First-principles data

| Formula | Space group | Case | Method | Remark | Result |
|---|---|---|---|---|---|
| InZrHfMg | Pmmm, No. 47 | - | MS0 | - | computed band gap Eg 0.0 eV |
| Zn2PtY3 | P-3m1, No. 164 | - | HSEsol | - | mean density of states in a window of roughly ±0.4 eV centred on EF 0.471 states/eV per atom |
| TaAu2Cu | P4mm | (110) surface, 10.1 Å film | HSE | doubtful: it includes the strain energy of another functional's geometry | surface energy γ 1.6 J m-2 |
| VTiTa3C5 | I4mm, No. 107 | (110) surface, thickness t = 8.7 Å | GGA-PBEsol | - | surface energy γ 1.7 J m-2 |
| PdEuP | P63/mmc, No. 194 | (11-20) surface, thickness t = 8.2 Å | HSE | doubtful: the cells may be in different spin or electronic states, so their differences needn't come from the stated change | WF 4.0 eV |
| AlGa2N3 | Pm, No. 6 | neutral Ga vacancy (site 4 of 4), 48-atom simulation cell | r2SCAN+D3(BJ) | - | net spin magnetisation per cell 3 μ_B; highest spin moment of any atom 0.581 μ_B |
| MgMnHfSe4 | Imma | In substituting for Mn, 1 in 4 | GGA-PBEsol | doubtful: the moment doesn't fit the electron count, so bands are partly filled on this k-mesh | mean density of states in a window of roughly ±0.4 eV centred on EF 0.235 states/eV per atom; spin polarization near the Fermi level 3.84 %; net spin magnetisation per cell 4.954 μ_B; highest spin moment of any atom 4.253 μ_B |
| CuFrCl3 | C2/c, No. 15 | - | GGA-PBEsol | - | computed maximum bandgap in the neighbourhood of the Fermi energy 3.110 eV; computed E_gap (HOMO-LUMO) 0.364 eV |